PtTaSi in Pnma, biaxial ε∥ = -0.75%, (001) plane
functional: GGA-PBEsol
density of states within about 0.4 eV of the Fermi level: 0.521 states/eV per atom
energy relative to the unstrained cell: 1.910 meV/atom
mean in-plane stress, positive in tension: -2.745 GPa

La₆PAs₅ in C2/m, shear strain of +3% between the [001] and [010] directions
functional: HSE06 hybrid DFT
density of states within about 0.4 eV of the Fermi level: 0.058 states/eV per atom